DFT results

formula, case, method, remark, ground-state partial charge on O from Bader analysis [e]
"hydroxylated α-cristobalite SiO2(101) (single silanols, 4.9 OH/nm²)", "O atom (in C4H12NO3Si; bonded to O and Si) of the adsorbed product of the step O-SiH2(NHtBu)* + O3 → O-SiH(NHtBu)(OOOH)* (earlier: SiH2(NHtBu)2 binds at O-H and loses NHtBu as tBuNH2), adsorbate coverage of 0.61 per nm²", r²SCAN on r²SCAN+rVV10 geometries, the product may have lower forms, -0.81